First-principles data

[r2SCAN+D3(BJ)] NaOsOCl4 (space group C2/m), isolated sheet, 2L (remark: doubtful): average DOS within approximately ±0.2 eV of the Fermi level = 0.512 states/eV per atom, degree of spin polarisation around EF = -45.54 %, maximum spin magnetic moment on a single atom = 0.323 μ_B
[DFT-HSE06] La2In (space group Pnma), (001) slab, 9.8 Å thick film: average DOS within approximately ±0.2 eV of the Fermi level = 0.846 states/eV per atom
[DFT-PBEsol] La2Pd2Cu (space group Immm): average DOS within approximately ±0.2 eV of the Fermi level = 0.759 states/eV per atom, isotropic shear modulus μ (Hill approximation) = 20.37 GPa, VRH Young's modulus = 56.78 GPa, isotropic Poisson ratio (VRH) = 0.394, polycrystalline longitudinal elastic wave velocity vl = 3.676 km/s, speed of sound (shear waves, polycrystal) = 1.540 km/s
[optPBE-vdW] Pd8SbTe2 (space group C2/m), (100) slab, 7.1 Å thick film: average DOS within approximately ±0.2 eV of the Fermi level = 0.371 states/eV per atom
[DFT-PBEsol] TiAu4 (space group I4/m), (101) slab, 16.9 Å thick film: average DOS within approximately ±0.2 eV of the Fermi level = 0.501 states/eV per atom
[DFT-r2SCAN] Ti3Nb (space group Amm2): average DOS within approximately ±0.2 eV of the Fermi level = 1.552 states/eV per atom, mean Fermi speed = 2.642 10⁵ m/s
[DFT-PBEsol] LaRu2NiGa4 (space group R-3m), (10-10) slab, 4.8 Å thick film: average DOS within approximately ±0.2 eV of the Fermi level = 0.779 states/eV per atom
[DFT (LDA)] Sc4AgZn (space group P4/mmm), (110) slab, 6.9 Å thick film: average DOS within approximately ±0.2 eV of the Fermi level = 1.504 states/eV per atom
[r2SCAN+rVV10] body-centered cubic vanadium metal, (001) slab, 8.9 Å thick film (remark: doubtful: a missing or small moment may come from starting with too little spin, or none): average DOS within approximately ±0.2 eV of the Fermi level = 0.915 states/eV per atom
[DFT-PBEsol] MgCoZn12 (space group C2/m), (110) surface, 11.7 Å film: average DOS within approximately ±0.2 eV of the Fermi level = 0.319 states/eV per atom
[r2SCAN+SOC] Rh3BSn (space group I4/mcm), (100) slab, 5.7 Å thick film (remark: doubtful): average DOS within approximately ±0.2 eV of the Fermi level = 0.315 states/eV per atom
[MS0] Be2Hf (space group P6/mmm), (11-20) slab, 15.1 Å thick film: average DOS within approximately ±0.2 eV of the Fermi level = 0.764 states/eV per atom
[BLYP] V3Ag2 (space group I4/mmm), (110) slab, 4.2 Å thick film: average DOS within approximately ±0.2 eV of the Fermi level = 1.052 states/eV per atom
[r2SCAN+SOC] LaIrIn2 (space group Cmcm), (010) slab, 10.2 Å thick film: average DOS within approximately ±0.2 eV of the Fermi level = 0.589 states/eV per atom
[DFT-PBEsol] Ta7V6 (space group R-3m), (10-11) slab, 12.9 Å thick film: average DOS within approximately ±0.2 eV of the Fermi level = 1.176 states/eV per atom
[DFT-HSE06] NbPd3Zn2 (space group P4/mmm), (110) surface, 4.0 Å film: average DOS within approximately ±0.2 eV of the Fermi level = 0.518 states/eV per atom